DFT results

crystal & space group & theory & maximum refractive index over all polarization directions at a wavelength of 450 nm \\
\hline
Ra3MoO6 & Fm-3m & r2SCAN with the gap of HSE06, with independent particles & 2.26 \\